Calculated properties

La4Te3SeS3 in C2 was studied in r2SCAN meta-GGA, where its average La-site bond length (7 nearest neighbors) equals 3.120 Å.